Calculated properties

HfS₂ (001) (Fd-3m, no. 227) (5.1 Å thick) was studied in HSE06, where its calculated bandgap equals 2.42 eV. When bulk HfS2 (P-3m1) is measured, the band gap is 1.9 eV.